Crystal & Space group & Case & Functional & Remark & Result \\
\hline
CdZn$_3$Te$_4$ & Amm2 & +2.4% axial strain in the [001] direction & PBE+D3 & - & strain-induced change in total energy 1.805 meV atom⁻¹; axial stress under uniaxial loading (tensile positive) 0.868 GPa \\
GeSi$_2$O$_6$ & C222 & (010) in-plane biaxial strain of +2% & rigid-ion Morse (force field) & - & volume per atom 15.1 Å³/atom \\
tetragonal double perovskite Sr₂CdWO₆ & - & - & r2SCAN meta-GGA & - & volume per atom 13.6 Å³/atom \\
TaNbO$_5$ & Pm & (001) in-plane biaxial strain of +1.5% & HSE06@PBE & - & computed band gap 3.43 eV \\
Sc$_2$InAlN$_4$ & C2/m & +2.4% uniaxial deformation along [100], cell otherwise fixed & GGA-PBE & doubtful: the k-points may have missed a band edge, or a crossing of bands & directionally averaged hole effective mass (harmonic mean) 0.635 mₑ \\
hessite (Ag$_2$Te) & - & (010) in-plane biaxial strain of -4.5% & r2SCAN meta-GGA & - & strain-induced change in total energy 31.92 meV atom⁻¹; average of the two in-plane principal stresses (tension taken as positive) -4.969 GPa \\
ScGaO$_3$ & P6$_3$/mmc & - & GGA-PBE & - & energy difference ΔE with respect to the R3c phase -42.68 meV atom⁻¹ \\
Sc2InAl2N5 & R-3m & +1.5% shear strain between [11-20] and [1-100] & GGA-PBE & doubtful & m$_e$* 0.41 mₑ \\